r²SCANh predicts that As₃₁Be₁₆NSi₁₆ (space group No. 5) has a calculated electronic band gap of 1.70 eV. HSEsol gives BePb₇Sn₈Te₁₆ (space group No. 8) a calculated electronic band gap of 0.23 eV.